Simulation summary

| formula | case | theory | remark | lowest harmonic frequency in the band [1/cm] | highest harmonic frequency in the band [1/cm] |
|---|---|---|---|---|---|
| bare Mo(110) | band of the antisymmetric deformation of CH3 bonded to In (2 modes per cell) at the reacting site after the step InMe3 → InMe2* + Me*, 1.1 nm² cell | r2SCAN+rVV10 | such values missed their lab check in r2SCAN+rVV10; the product may have lower forms | 1435 | 1440 |
| amorphous Si3N4 with 4.3 F and 4.3 NH per nm² | band of the N-H stretch of NH bonded to two Si (2 modes per cell), 1.2 nm² cell | r2SCAN+rVV10 | such values missed their lab check in r2SCAN+rVV10; one small patch, and a learned potential made the glass | 3563 | 3588 |
| bare silicon (001) surface with a 2×1 reconstruction | band of the bend of SiH bonded to three Si (2 modes per cell) at the reacting site after the step Ge2H6(g) → Ge2H5* + H* (at neighbouring atoms of two dimers in one row (bare Si and bare Ge)), 2.4 nm² cell | r2SCAN+rVV10 | the product may have lower forms | 618 | 635 |
| α-cristobalite SiO2(101) with a single-silanol density of 4.9 nm⁻² | band of the C-C stretch of CH bonded to two C and Hf (mixed with the bend of CH bonded to two C and Hf; C-C stretch of CH3 bonded to C; the highest in wavenumber of 3 such; 2 modes per cell) at the reacting site after the step O-H* + Hf(MeCp)2Me(OMe) → O-Hf(MeCp)2Me* + MeOH, 1.6 nm² cell | r2SCAN+rVV10 | such values missed their lab check in r2SCAN+rVV10; the product may have lower forms | 1518 | 1522 |